Calculated properties

a-InGaZnO₄ at a low density of 5.53 g/cm³, O atom (bonded to 3 Ga; 3.86 Å from the defect) at interstitial H (charge +1; as a hydroxyl; nearest metals In at 2.6 Å, Ga at 2.6 Å, In at 3.0 Å, Ga at 3.0 Å and Zn at 3.5 Å)
functional: LAK on r2SCAN geometries
remark: such values missed their lab check; a learned potential made the glass; includes a lasting rearrangement of the glass
quadrupole coupling C_Q of ¹⁷O: 4.45 MHz